Simulation summary

## Y4AsTe3 (Cmmm), Ga_As, on 1 of 4 sublattice sites
r2SCAN+SOC results
density of states N(E) averaged over approximately EF ± 0.4 eV: 0.406 states/eV per atom

## Ca3Pt3Cu (Cmcm), Zn_Cu, on 1 of 6 sublattice sites
optPBE-vdW results
density of states N(E) averaged over approximately EF ± 0.4 eV: 0.400 states/eV per atom

## CaYAuGe (F-43m), (110) surface plane, 10.1 Å thick
DFT-LDA results
remark: doubtful: it includes the strain energy of another functional's geometry
surface energy: 1.09 J/m^2

## LaYNi4Ga2 (P-6m2), neutral Ga_i, 32 atoms per supercell, pure elements as reference
GGA-PBEsol results
energy of formation: 0.32 eV